Computed values

With PBEsol, we obtain for GeSi3C3Sn (Amm2) a polycrystalline transverse sound velocity of 4.240 km s⁻¹ and a θD^el of 583.0 K.
Calculations on TaWCo3 (Cc) with PET-OMat-S (machine-learned potential) yield a polycrystalline transverse sound velocity of 2.285 km s⁻¹ and a θD^el of 325.7 K.
Calculations on Pt2VTa (C2/m) with SevenNet-0 (machine-learned potential) yield a polycrystalline transverse sound velocity of 1.388 km s⁻¹ and a θD^el of 187.6 K.
Calculations on Sn2AlAg21 (Immm) with MACE-MPA-0 (machine-learned potential) yield a polycrystalline transverse sound velocity of 1.470 km s⁻¹ and a θD^el of 187.2 K.
Calculations on Y3Rh2ZnAu2 (Ama2) with PET-OMAD-S (machine-learned potential) yield a polycrystalline transverse sound velocity of 1.928 km s⁻¹ and a θD^el of 237.8 K.
With EAM (force field), we obtain for AgCu4Pt (C2/m) (remark: doubtful: it relaxed to a cell whose proportions differ from the given one's by over 8%) a polycrystalline transverse sound velocity of 1.516 km s⁻¹ and a θD^el of 216.3 K.
Calculations on LaYCu2Hf4N8 (Amm2) with r2SCAN yield a polycrystalline transverse sound velocity of 3.531 km s⁻¹ and a θD^el of 505.1 K.
With r2SCAN, we obtain for Mg2AlGa3O8 (R-3m) a polycrystalline transverse sound velocity of 4.338 km s⁻¹ and a θD^el of 665.6 K.
With EAM (force field), we obtain for NiFeMo2Ti12 (Cmmm) a polycrystalline transverse sound velocity of 2.718 km s⁻¹ and a θD^el of 357.1 K.
Calculations on Ir2CoPtGe4Si4 (P2/m) with PET-OMat-S (machine-learned potential) yield a polycrystalline transverse sound velocity of 1.496 km s⁻¹ and a θD^el of 199.9 K.
With PBEsol, we obtain for Cd4BeTe5 (Imm2) a polycrystalline transverse sound velocity of 1.706 km s⁻¹ and a θD^el of 180.5 K.
Calculations on Hf3Sc2YC5N (P1) with PET-OMAD-S (machine-learned potential) yield a polycrystalline transverse sound velocity of 3.779 km s⁻¹ and a θD^el of 534.7 K.
With PBEsol, we obtain for Al2AgCo (P-3m1) a polycrystalline transverse sound velocity of 3.088 km s⁻¹ and a θD^el of 425.6 K.
With EAM (force field), we obtain for Ni5PtPdCo2 (Cm) a polycrystalline transverse sound velocity of 2.381 km s⁻¹ and a θD^el of 351.0 K.
Calculations on Ga5SbAs2Se3 (Pmm2) with HISS yield a polycrystalline transverse sound velocity of 2.408 km s⁻¹ and a θD^el of 272.8 K.
Calculations on W2Pt6CuAg3 (I4mm) with EAM (force field) yield a polycrystalline transverse sound velocity of 1.619 km s⁻¹ and a θD^el of 218.7 K.
With r2SCAN, we obtain for CoIr4 (R-3m) a polycrystalline transverse sound velocity of 3.178 km s⁻¹ and a θD^el of 439.3 K.
Calculations on Hf2TiCrN4 (I-4m2) with PBEsol yield a polycrystalline transverse sound velocity of 3.900 km s⁻¹ and a θD^el of 592.2 K.
With PET-OMAD-S (machine-learned potential), we obtain for VZrNb2B3 (Cm) a polycrystalline transverse sound velocity of 4.072 km s⁻¹ and a θD^el of 566.2 K.
Calculations on Ru2BC3 (Fmm2) with r2SCAN yield a polycrystalline transverse sound velocity of 4.014 km s⁻¹ and a θD^el of 640.5 K.
With PET-OMat-S (machine-learned potential), we obtain for Zn3Pt3PdMn (Pmmm) a polycrystalline transverse sound velocity of 2.123 km s⁻¹ and a θD^el of 289.5 K.
Calculations on NiCoB2 (Pmc21) with HSE06 yield a polycrystalline transverse sound velocity of 4.259 km s⁻¹ and a θD^el of 719.5 K.
Calculations on TaVP2O10 (P4mm) with PBEsol yield a polycrystalline transverse sound velocity of 3.506 km s⁻¹ and a θD^el of 512.8 K.
With CAM-B3LYP, we obtain for CoMgLiNaF6 (R3) a polycrystalline transverse sound velocity of 3.355 km s⁻¹ and a θD^el of 501.9 K.
Calculations on Lu3Li3SeS5 (Cm) with r2SCAN yield a polycrystalline transverse sound velocity of 2.487 km s⁻¹ and a θD^el of 303.0 K.
With PBEsol, we obtain for MgCu2SiS2Se2 (Fmm2) a polycrystalline transverse sound velocity of 2.530 km s⁻¹ and a θD^el of 312.5 K.
With PET-OMat-S+D3(BJ) (machine-learned potential), we obtain for ZnAgCuBr4 (P222) a polycrystalline transverse sound velocity of 0.863 km s⁻¹ and a θD^el of 97.34 K.
With PET-MAD-S 1.6 (machine-learned potential), we obtain for SnInAg2Au8 (C2/m) a polycrystalline transverse sound velocity of 0.862 km s⁻¹ and a θD^el of 110.6 K.
Calculations on PtPdNb2Ge2 (Pmc21) with PET-OMat-S (machine-learned potential) yield a polycrystalline transverse sound velocity of 2.494 km s⁻¹ and a θD^el of 329.3 K.
Calculations on AlKSeS (C2) with PET-OMat-S (machine-learned potential) yield a polycrystalline transverse sound velocity of 1.746 km s⁻¹ and a θD^el of 186.7 K.
With rigid-ion Morse (force field), we obtain for Ti3Sn5O16 (C2) a polycrystalline transverse sound velocity of 4.273 km s⁻¹ and a θD^el of 631.2 K.
With PBEsol, we obtain for Mn6CN2 (P-31m) a polycrystalline transverse sound velocity of 3.870 km s⁻¹ and a θD^el of 612.3 K.